Calculated properties

## tetragonal rutile SnO2, N–H complex (N_O–H_i), charge +1, spin 1/2, about Cs symmetry, nucleus: Sn with 5 O at 2.02 to 2.24 Å and 1 N at 2.10 Å, 2.1 Å from the atom with the most spin, mean of 2 alike
HSE06 results
remark: a lower, rearranged state exists; the isotropic part lacks core polarization
a_iso(¹¹⁹Sn): 407 MHz
axial component b of the tin-119 hyperfine tensor (A∥ = A_iso + 2b): 10.1 MHz